Calculated properties

Compound  Space group  Case  Theory  Lowest static frequency in the superlattice at 300 K by SCPH in a potential corrected to r2SCAN [cm⁻¹]  Static frequency of the softest mode that doubles the cell at 300 K by SCPH in a potential corrected to r2SCAN [cm⁻¹]  Static frequency of the lowest optical mode at Γ at 300 K by SCPH in a potential corrected to r2SCAN [cm⁻¹]  Anharmonicity σ, with zero-point motion, at 300 K by SCPH in a potential corrected to r2SCAN  Volume at 300 K by SCPH in a potential corrected to r2SCAN [Å³ per atom]  Vibrational free energy at 300 K by SCPH in a potential corrected to r2SCAN [meV per atom]
Ag5La4Ba  No. 123  temperature: 300  self-consistent phonons (a learned potential corrected by r²SCAN, on DFT's structure as the potential relaxed it when warm)  12  12  24  0.34  29.20  -92.1
GaSc3N2  No. 194  temperature: 300  self-consistent phonons (a learned potential corrected by r²SCAN, on DFT's structure as the potential relaxed it when warm)  38  38  67  0.18  14.40  27.8